DFT results

1. Pb1 Se1 [P63/mmc, hexagonal]: PET-OMat-S (machine-learned potential) (remark: doubtful: it includes the strain energy of another functional's geometry) energy of formation -0.50 eV per atom [experiment: Pb1 Se1 (Fm-3m): formation enthalpy -102.9 kJ/mol (298 K)]
2. Al1 As2 B1 [P3m1, trigonal]: DFT (PBEsol) volume 18.1 Å³ per atom
3. MgZr2N3I [P4/mmm]: PET-OMAD-S (machine-learned potential) elastic constant C44 26.93 GPa, Poisson's ratio (Hill average) 0.271, longitudinal speed of sound in a polycrystal 5.657 km/s, transverse speed of sound in a polycrystal 3.172 km/s, elastic Debye temperature 425.2 K
4. N2 Si1 Zn1 [P3m1, trigonal]: DFT (PBE) lowest optical phonon at the zone centre (negative if imaginary) 164.1 cm⁻¹